{"compound": "α-cristobalite SiO2(101) with 4.9 single silanols per nm²", "system": "reaction O-W(NtBu)2(NMe2)* + H → O-W(NtBu)2(NMeCH2)* + H2 (hydrogen abstraction by a radical; following O-H* + W(NtBu)2(NMe2)2 → O-W(NtBu)2(NMe2)* + HNMe2; the grafted W is bonded to one O of the surface), 1.63 nm² cell", "method": "HSE06-D3(BJ)//r²SCAN+rVV10", "lowest unoccupied energy level of the product slab with respect to vacuum, without any gaseous by-product [eV]": -2.09}